YHfPt4Ga2 (11-20) (P-6m2), 6.4 Å thick layer by GGA-PBEsol => workfunction 4.25 eV
CuMoO4-III, Cl_O (next to 1 Cu and 2 Mo), Cl doping level: 6.25% by vdW-DF-cx (remark: not the ground state; doubtful: the moment doesn't fit the electron count, so bands are partly filled on this k-mesh) => calculated largest energy gap near the Fermi level 1.312 eV, calculated energy separation between the highest filled and lowest empty states 0.000 eV
Ba3Zn2P4 (C2/m) by r²SCAN => V/N 25.9 Å3/atom
Ba2MgBi2 (Ibam) by PET-OMat-S (machine-learned potential) => incompressibility 27 GPa